Simulation summary

R-3c Ga2O3(0001) on P-6m2 WC(11-20) | r2SCAN+rVV10 (remark: this method missed its lab check) | static dielectric constant κ of the film's parent bulk crystal perpendicular to the interface 17.9 | optical dielectric constant of the film's bulk crystal along the film normal 3.95
In2Se3-tet on GeI2 | HSE06 with r2SCAN's spin-orbit shift | calculated energy gap of GeI2 2.665 eV | calculated energy gap of In2Se3-tet 1.504 eV
I-42d CuGaTe2(103) on Fm-3m LiBr(100) | r2SCAN+rVV10 | work of separation W_sep 0.19 J/m² | shortest distance across the interface 2.46 Å | interfacial dipole shift 0.76 eV
Ba2ZnN2(101) (I4/mmm) deposited on Gd3BiO3(001) (C2/m) | r2SCAN+rVV10 with HSE06 band edges (remark: 4f levels left out) | valence band lineup (Ba2ZnN2 measured from Gd3BiO3) -1.77 eV | conduction band lineup (Ba2ZnN2 measured from Gd3BiO3) -1.20 eV
Cl as an interstitial at the interface of TiSi(101) on Si(001), 1.69×10¹⁴ per cm² | DFT-HSE06 (remark: another sort of site lies lower; a lone dopant may differ; an idealized interface; the same calculation in r2SCAN failed its lab check) | interface segregation energy with respect to a bulk-like site in TiSi -2.39 eV | impurity energy in bulk TiSi relative to bulk silicon 1.15 eV
Mg in place of Ge or Si at the interface of Si0.5Ge0.5 on Si(110), 1.19×10¹⁴ per cm² | DFT-r2SCAN (remark: another sort of site lies lower; the alloy is an ordered stand-in) | substitutional impurity energy in the bulk of the silicon, referenced to the principal interfacial site 0.46 eV | ΔE (interstitial in Si bulk minus main interface site) 0.24 eV | ΔE vs. main interface site (Si site, atomic layer 5 of Si) 0.46 eV | energy change on moving the impurity from the main interface site to a substitutional site in the third atomic layer of Si 0.43 eV | site energy w.r.t. the main interface site (substitutional, 1st Si atomic layer) 0.24 eV | total energy with the impurity replacing Ge in the first atomic layer of Si0.5Ge0.5 minus that with it at the main interface site 0.06 eV
amorphous Si0.8Ti0.2O2 on monolayer MoTe2 | r2SCAN with hybrid band edges (remark: a learned potential made the glass; this method failed its lab check) | conduction-band offset ΔEc (Si0.8Ti0.2O2 relative to MoTe2) 1.187 eV | valence-band offset ΔEv (hole barrier) 5.197 eV
Pm-3m VTc(111) on R-3m NiBr2(0001) | r2SCAN+rVV10 (remark: this method failed a lab check: work of separation) | work of separation W_sep 1.23 J/m²
Au/ZnS(110) metal-semiconductor junction | r2SCAN with HSE06 band edges (remark: this method failed a lab check: a barrier's change between two contacts on one III–V crystal; this method failed a lab check: a barrier's change between two nitrides or other such compounds on Si or Ge) | electron Schottky barrier 1.60 eV | hole Schottky barrier 1.76 eV [observed: Au on ZnS: Schottky barrier for electrons 2 eV (298 K, vacuum-cleaved surface, photoresponse)]
Sc(0001) deposited on β-YF3-type YF3(010) | r2SCAN+rVV10 | interfacial separation 1.14 Å
1L-ZrNBr/1L-In2Se3-oct | HSE06 with r2SCAN's spin-orbit shift | calculated energy gap of In2Se3-oct 1.504 eV | calculated energy gap of ZrNBr 2.579 eV
TaSi2/4H-SiC(000-1) metal-semiconductor junction | DFT-r2SCAN | γ_int 2.69 J/m²
monolayer WSSe (Se side down) on Tl(10-10) | r2SCAN+rVV10 | unrelaxed work of adhesion 0.384 J/m² | interfacial spacing 3.137 Å | work function Φ of the contact 3.647 eV | vacuum-level shift ΔE_vac upon sheet adsorption 0.962 eV
Ag(001) deposited on lithium niobate-type LiNbO3(11−20) | r2SCAN+rVV10 (remark: this method failed a lab check: a work of adhesion's change between two substrates) | work of separation W_sep 0.60 J/m² | work of adhesion (lesser of the work of separation and twice the metal surface energy) 0.60 J/m² | contact angle θ 122 deg
AlSb–Al0.5Ga0.5Sb heterointerface, (001) orientation, at the in-plane lattice constant of InAs | HSE06 + SOC | conduction band lineup (Al0.5Ga0.5Sb measured from AlSb) -0.013 eV | valence band lineup (AlSb measured from Al0.5Ga0.5Sb) -0.229 eV | calculated energy gap of AlSb 1.419 eV | calculated energy gap of Al0.5Ga0.5Sb 1.177 eV
a-Al2O3–crystalline TaZr interface, interfacial oxygen 2 nm⁻² | r2SCAN with HSE06 band edges (remark: a learned potential made the glass; doubtful) | hole Schottky barrier 4.843 eV
a-Al2O3–crystalline Zr3MoN4 interface, interfacial oxygen 4.5 nm⁻² | r2SCAN with HSE06 band edges (remark: a learned potential made the glass; doubtful) | hole Schottky barrier 3.607 eV
I-42d ZnSiAs2(110) on Fdd2 Au2O3(010) | r2SCAN+rVV10 | work of separation W_sep 3.09 J/m² | shortest distance across the interface 1.70 Å | interfacial dipole shift -0.98 eV
Nb3Ta on amorphous HfO2 | r2SCAN with HSE06 band edges (remark: a learned potential made the glass; doubtful) | hole Schottky barrier 4.065 eV
Ru(0001) deposited on MnP-type PtSi(011) | r2SCAN+rVV10 (remark: this method failed its lab check) | work of separation W_sep 3.75 J/m² | work of adhesion (lesser of the work of separation and twice the metal surface energy) 3.75 J/m² | contact angle θ 81 deg
Mg/GaAs(110) metal-semiconductor junction | r2SCAN with HSE06 band edges (remark: this method failed a lab check: a barrier's change between two contacts on one III–V crystal; this method failed a lab check: a barrier's change between two nitrides or other such compounds on Si or Ge) | electron Schottky barrier 0.53 eV | hole Schottky barrier 0.69 eV [observed: Mg on GaAs: Schottky barrier for electrons 0.66 eV (300 K, n-type; average where reported values spread), Schottky barrier for holes 0.55 eV (p-type, I-V)]
RbPrSe2(0001) (R-3m) with a Ni2Si(101) (Pnma) overlayer | r2SCAN+rVV10 with HSE06 band edges (remark: this method failed a lab check: a barrier's change between two metals on one substrate; 4f levels left out) | electron Schottky barrier 2.44 eV | hole Schottky barrier 0.08 eV
Ir(111) deposited on fluorite-type PbF2(110) | r2SCAN+rVV10 | interfacial separation 2.28 Å
1L BiOCl in contact with NiSi2(111) | r2SCAN+rVV10 | unrelaxed work of adhesion 0.255 J/m² | interfacial spacing 3.213 Å | work function Φ of the contact 4.608 eV | vacuum-level shift ΔE_vac upon sheet adsorption -0.056 eV